Simulation summary

Calculations on intermetallic VFe$_{3}$Co$_{4}$ (space group R$\bar{3}$m) with DFT (r2SCAN) yield an average volume per atom of 11.6 A^3/atom.